Simulation summary

According to GGA-PBE, Al6Sb5P (space group Cm) has a mean interatomic distance between phosphorus and its 4 nearest neighbouring atoms of 2.441 Å and a mean interatomic distance between antimony and its 4 nearest neighbouring atoms of 2.688 Å.
According to GGA-PBEsol, ordered In0.5Al0.5As0.25P0.5Sb0.25 (space group Pm) has a mean interatomic distance between phosphorus and its 4 nearest neighbouring atoms of 2.504 Å and a mean interatomic distance between arsenic and its 4 nearest neighbouring atoms of 2.552 Å.
At the r²SCAN level, ZnGeAsP (space group I212121) shows a mean interatomic distance between phosphorus and its 4 nearest neighbouring atoms of 2.362 Å.
At the GGA-PBE level, In3Ga3P2Sb4 (space group Cm) shows a mean interatomic distance between phosphorus and its 4 nearest neighbouring atoms of 2.530 Å.